Simulation summary

According to r2SCANh, La3In5O12 [Pm] has a calculated band gap E_g of 3.38 eV.
In the lab, CaTiO3 (Pnma) shows a band gap of 3.6 eV (orthorhombic). According to DD-RSH-CAM, orthorhombic calcium titanate [Pnma] has a calculated band gap E_g of 4.94 eV.